Simulation summary

When the neutral point defect V_{Zr} (site 1 of 2) in TiZr3N4 (#65) (pure-element reservoirs, 32-atom supercell) is calculated with PET-OMat-S (machine-learned potential), the formation energy E_f is 2.4 eV.

We ran r2SCAN on the point defect Zn_{Mn} in MnMoV2 (#225) (1 of 8 replaced) and found that its energy of substitution is 0.5 eV.

When P substituting for Se (site 5 of 6) in MgCdSe2 (P3m1) (1 in 24) is calculated with r2SCAN+rVV10, the energy of substitution is 3.1 eV.

We ran PBEsol on the point defect Zn_{Sn} in SnAu7Ba2 (#115) (1 of 4 replaced) and found that its DOS near E_F (about ±0.4 eV) is 0.365 states/eV per atom.